sodium lanthanum telluride NaLaTe2 (R-3m, #166)
functional: r2SCAN+rVV10
calculated Eg: 1.81 eV